Calculated properties

Q: What does r2SCAN give for a Zn atom (bonded to 4 O; 3.36 Å from the defect) at an O vacancy with one H 2.0 Å away (charge -1; as H on metal; the missing O was bonded to 1 In, 1 Ga and 1 Zn; the metals nearest to the vacant site are Zn at 1.6 Å, Ga at 1.7 Å, In at 2.3 Å, Zn at 3.4 Å and In at 3.4 Å) in amorphous indium gallium zinc oxide with an atomic ratio of In:Ga:Zn = 5:1:6 (remark: not checked against measurements; a learned potential made the glass; it may ionize in a larger cell; metals trap two of the electrons, and in HSE06 such forms are almost never as stable as charge +1; without the cell's charged background, about 0.2 eV higher per unit of positive charge; with the core hole its sign may differ)?
A: The Zn 1s binding energy shift in the initial-state approximation, relative to the Zn mean in the pristine film is 0.38 eV and the Zn 1s binding energy shift in the initial-state approximation, relative to the same atom without the defect is -0.06 eV.

Q: What does HSE06 give for oxygen vacancy (V_O) close to the interface between amorphous Al2O3 and amorphous SiO2 (5.2 Å into the amorphous Al2O3 from interface 1, total charge 0, reaction: among the atoms of the O vacancy + H2, a step that breaks Al-O, Al-H, Al-H, Al-O, Al-H and Al-O and forms Al-O, Al-O, Al-O and Al-H) (remark: one path at one site in one model; a more direct path may be much lower; not checked against measurements)?
A: The saddle-point energy relative to the neutral site and H2 at infinite separation is -0.68 eV.

Q: What does rev-vdW-DF2 give for an ordered monolayer of the carboxylic acid C9H18O2 (R-COOH → RCOO* + ½ H2, R = octyl) on unpassivated θ-TaN(0001), Ta-terminated (surface density 3.84 molecules per nm², 2 in each cell) (remark: this kind of calculation missed its lab check; a carboxylate has bent over, and binds through its carbon too)?
A: The monolayer height, measured from the uncoated surface's highest atom to the molecules' highest atom with H omitted is 9.0 angstrom.

Task: estimate the HSE06 on r2SCAN geometries result for an O atom (bonded to 1 In, 1 Ga and 1 Zn; 3.15 Å from the defect) at an O vacancy with one H 2.9 Å away (charge -1; as H on metal; the missing O was bonded to 1 In, 1 Ga and 2 Zn; the metals nearest to the vacant site are Ga at 1.7 Å, In at 1.9 Å, Zn at 2.2 Å, Zn at 2.3 Å and In at 3.6 Å) in amorphous indium gallium zinc oxide with an atomic ratio of In:Ga:Zn = 3:2:1 (remark: such values missed their lab check; a learned potential made the glass; it may ionize in a larger cell; metals trap two of the electrons, and in HSE06 such forms are almost never as stable as charge +1).
Answer: electric quadrupole coupling constant C_Q of the O-17 nucleus 4.87 MHz

Q: What does r2SCAN give for an As vacancy with added Cl near the Al2O3/As-terminated In0.5Ga0.5As(001) interface (in the In0.5Ga0.5As, 1.1 Å away from interface 1 with Al2O3, top (001) face, arsenic termination) (remark: one site in one model; one charge is only metastable; the glass itself may hold the carrier; the same calculation in HSE06 missed its lab check)?
A: The Et − Ev (+2/+1), In0.5Ga0.5As is 0.56 eV.

Q: What does r2SCAN give for an Ru atom inserted into amorphous TaN (inserted into the largest voids, then relaxed, average over sites) (remark: this method missed its lab check; a learned potential made the glass; some hops end in hardly any well; an estimate, as the glass settled further at some sites; single hops understate the barrier to diffusion)?
A: The solution energy at the transition state of the lowest-barrier hop (bulk Ru reference) is 2.45 eV.

Q: What does harmonic transition-state theory on rev-vdW-DF2 give for the reaction MoH2Cp2* + H* → MoHCp2* + H2* on Mo/N-terminated β-Mo2N(001) (remark: this method missed its lab check on barriers; an adsorbate's ring lies on the surface, and has nearly left its metal; only an estimate, as no saddle converged)?
A: The log10(kf/s⁻¹) at 200 °C, per site at unit coverages is -13.5, the log10(kf/s⁻¹) at 300 °C, per site at unit coverages is -8.8, the log10(kf/s⁻¹) at 400 °C, per site at unit coverages is -5.6 and the lg(k_rev/s⁻¹) at 300 °C, site-normalised, unit coverages is -3.4.

Task: estimate the CCSD(T) with measured sublimation enthalpies result for the reaction Ru(chd)(CO)3(g) + O3(g) → Ru(s) + C6H6(g) + 3 CO2(g) + H2(g) (chd: 1,3-cyclohexadiene).
Answer: enthalpy of reaction at 298 K -8.62 eV

Q: What does G0W0@ωB97X-D3(BJ)//ωB97X-D3(BJ) give for gaseous TiCl4(OH2) (name: aquatetrachlorotitanium) (remark: not checked against measurements)?
A: The IE of occupied level 13, numbered from the top with degenerate levels merged is 25.2 eV and the IE of occupied level 14, numbered from the top with degenerate levels merged is 34.1 eV.

Q: What does r2SCAN+rVV10 on rev-vdW-DF2 geometries give for an ordered monolayer of the carboxylic acid C9H18O2 (R-COOH → RCOO* + ½ H2, R = octyl) on bare CoSi2(111), ending in a Si-Co-Si trilayer (remark: not checked against measurements; a small difference, which magnifies errors; at one density or more, includes a rearrangement of the surface)?
A: The ΔE_rxn per additional molecule for a coverage change from 4.10 to 5.47 nm⁻² (exothermic if negative) is 0.8 eV.

Task: estimate the TASK result for interstitial Ga atom in the vicinity of the a-Al2O3/a-InGaZn4O7 interface (depth 0.2 Å in amorphous Al2O3 measured from interface 1, bonds to 4 O in the +3 charge state and to 3 O and 2 Zn in the +1 state) (remark: one site in one model; a metastable level in HSE06; the same calculation in HSE06 missed its lab check).
Answer: ε(+2/+1) − E_VBM, a-InGaZn4O7 1.38 eV

Task: estimate the B2GP-PLYP-D3(BJ)//ωB97X-D3(BJ) result for the gas-phase ion-pair formation e⁻ + SeH(NHtBu) → SeH⁻ + NHtBu⁺ (rearranged) + e⁻ (remark: not checked against measurements).
Answer: thermodynamic threshold energy at 0 K 5.07 eV

Q: What does r2SCAN give for the Zr(Si)-S(O) complex in α-quartz SiO2 [P3221] (charge +3, C1 symmetry, local vibrational mode: the only one, mainly a stretch of O-S, in a phonon gap) (remark: may lie within the host's longitudinal optical band)?
A: The fraction of the mode's kinetic energy on one O atom 1.60 Å from the defect S atom is 0.61, the fraction of the mode's kinetic energy localized on the defect's S atom is 0.23 and the inclination to the c axis of the motion of the sulfur atom in the defect is 18 deg.

Task: estimate the r2SCAN+rVV10 result for the reaction GeH4(g) + H* → GeH3* + H2(g) (exchange with a surface group; the molecule's Ge atom gives one of its own H atoms to the leaving group, and takes the surface's) at a surface N atom on AlN(000-1) under H coverage (3/4 of top-layer atoms capped by H, 1.00 nm² supercell).
Answer: Ge–N interatomic distance for the new bond in the product structure 1.87 angstrom and Ge–H interatomic distance for the new bond in the product structure 1.53 angstrom

Q: What does harmonic transition-state theory on optB88-vdW//rev-vdW-DF2 give for the reaction AlH2(Me-amd)* → AlH(Me-amd)* + H* on Al/Cu-terminated θ-CuAl2(101) (Me-amd: N,N'-dimethylacetamidinate) (remark: the same calculation in rev-vdW-DF2 missed its lab check on barriers; no saddle, as the path falls straight to the products)?
A: The log₁₀ of the forward rate constant kf (s⁻¹) at 200 °C is 11.8, the log₁₀ of the forward rate constant kf (s⁻¹) at 300 °C is 12.2, the log₁₀ of the forward rate constant kf (s⁻¹) at 400 °C is 12.4, the lg(k_rev/s⁻¹) at 300 °C, site-normalised, unit coverages is 9.7 and the log10 of the fraction of gas-phase collisions with the surface that lead to reaction at 300 °C is 0.0.

Q: What does LAK with a full core hole on r2SCAN geometries give for an O atom (of a hydroxyl; neighbours Ga at 2.06 Å (which has 5 O), Zn at 2.14 Å (5 O), In at 2.17 Å (6 O); H at 0.964 Å; 0.96 Å from the defect) at interstitial H (charge +1; as a hydroxyl; nearest metals Ga at 2.3 Å, In at 2.5 Å, Ga at 2.5 Å, Zn at 2.6 Å and Ga at 2.7 Å) in InGaZnO4 (amorphous, quench rate = 270 K/ps) (broadened by 1 eV, energy scale aligned to the experimental peak of ZnO) (remark: such values missed their lab check; a learned potential made the glass)?
A: The O K-edge absorption threshold (taken at a cross-section of 0.25 Mb) is 533.57 eV, the centre of gravity of the oxygen K-edge X-ray absorption spectrum over 528–548 eV is 539.61 eV, the position of the 1st of 3 absorption peaks at the O K edge is 535.5 eV, the absorption peak position E_peak at the O K edge (peak 2 of 3) is 541.3 eV and the O K-edge absorption peak energy (3rd of 3 peaks) is 544.9 eV.